crystal, symmetry, experiment, functional, remark, formation energy [eV per atom]
LaMo2Si2C, P4/mmm, -, BEEF-vdW, -, -0.49
CdSc2, "Cmcm, #63", -, HSE06, -, -0.23
Zn4CsP2As, "P4/mmm, #123", -, LDA, doubtful: it includes the strain energy of another functional's geometry, -0.28
VTiN, "P3m1, #156", -, r²SCAN+SOC, -, -1.26
Sc3MgAg2, P4/mmm, -, HSE06, -, -0.21
Al4GaP5, "Imm2, #44", -, PBEsol, -, -0.54
Zr4TeSe3, "I4mm, #107", -, SevenNet-l3i5 (machine-learned potential), -, -1.13
TiLuNO2, "I2_12_12_1, #24", -, r²SCAN+rVV10, -, -2.99
NiW, "Pmma, #51", -, BLYP, doubtful: it includes the strain energy of another functional's geometry, 0.09
NaAgCaSnS4, I-4, -, MACE-MPA-0 (machine-learned potential), -, -0.89
Cd2Sr3BaSb4, "Cm, #8", -, HSE06, -, -0.98
W3Te4S2, "P1, #1", -, MACE-MPA-0 (machine-learned potential), doubtful: it includes the strain energy of another functional's geometry, -0.28
Pt4Ir5CoGd2, "Immm, #71", -, MACE-MPA-0 (machine-learned potential), -, -0.45
CoFe7, "Im-3m, #229", -, r2SCAN, -, -0.06
Ge3Si2C3, "Fmm2, #42", -, MS2, -, 0.34
Fe5Ge, "Cmmm, #65", -, r²SCAN+rVV10, doubtful: it includes the strain energy of another functional's geometry, -0.04
Hf3NbC2N2, P4/mmm, -, r2SCAN, -, -1.43
PbSn3Se4, Cmmm, -, LDA, -, -0.48
RuSi2, "I4/mcm, #140", "RuSi2 (phase not stated): formation enthalpy -16 kcal/mol, or -0.231 eV/atom (298 K)", SevenNet-0 (machine-learned potential), -, -0.43
Ti6AuPd, Pm-3, -, r2SCAN, -, -0.37
TaOI2, "C2/m, #12", -, LDA, doubtful: it includes the strain energy of another functional's geometry, -1.70
InHg2CuS4, "Cm, #8", -, PBEsol, -, -0.33
AlRu2Si, "Fm-3m, #225", -, SevenNet-l3i5 (machine-learned potential), -, -0.72
BiSb3STe5, R3m, -, optB88-vdW, -, -0.20